Calculated properties

We ran SevenNet-0 (machine-learned potential) on Ru3Co2Ni (P-3m1) and found that its elastic modulus C44 is 34.51 GPa.
We ran LDA on a two-dimensional structure of nickel chloride and found that its valence band maximum below the vacuum level is 6.29 eV.
When lithium hexafluoroarsenate (R-3) (+3% biaxial strain in the (10-10) plane) is calculated with PBE (remark: doubtful), the hole effective mass mh* harmonically averaged over directions is 8.617 m0.
When YScN2 (P4/mmm) is calculated with LDA, the average volume per atom is 12.5 A^3/atom.
We ran PBE on ordered Ga0.5Sc0.5N (P-4m2) and found that its average volume per atom is 13.2 A^3/atom.
When Al4HfZrC5 (R3m) (-1% biaxial strain in the (11-20) plane) is calculated with LDA, the D(E) averaged from about 0.4 eV below to about 0.4 eV above EF is 0.157 states/eV per atom.
When ZnSnAl4O8 (C2/m) (+1.5% biaxial strain in the (001) plane) is calculated with PBEsol, the calculated direct band gap is 1.220 eV.
We ran PBE on a two-dimensional structure of ordered Mg0.5Hg0.5Br2 and found that its calculated direct band gap is 2.348 eV.
We ran SevenNet-0 (machine-learned potential) on CoNi2Ge6 (I4/mmm) and found that its average volume per atom is 15.6 A^3/atom.
We ran PET-OMat-S (machine-learned potential) on MoCoSi (F-43m) and found that its average volume per atom is 14.2 A^3/atom.
We ran PBE0@PBE on MgYLuO4 (I4mm) and found that its calculated VBM–CBM gap is 5.70 eV.
We ran PBE on perovskite barium stannate (started as P4mm) and found that its total energy with respect to the Pm-3m structure is 0.00 meV per atom.
We ran r²SCAN on Al8P2Bi3Sb3 (P3m1) and found that its calculated density is 4.710 g/cc, its mean nearest-neighbour distance is 2.585 angstrom, its lattice parameter a is 4.278 angstrom, its c is 28.25 angstrom and its mean bond length between the Bi site and its 4 nearest neighbours is 2.694 angstrom.
When IGZO (R3m) (-0.75% biaxial strain in the (0001) plane) is calculated with PBE, the calculated direct band gap is 1.117 eV. Measurements on unstrained InGaZnO4 (R-3m) find a band gap of 3.5 eV (single crystal).
We ran PBE on Cs2TiCl6 (Fm-3m) (at 4 GPa) and found that its average electron effective mass is 2.21 m0.
We ran PBEsol on ordered GeS0.5Te0.5 (Cm) (-2% biaxial strain in the (100) plane) (remark: doubtful) and found that its average electron effective mass is 0.17 m0.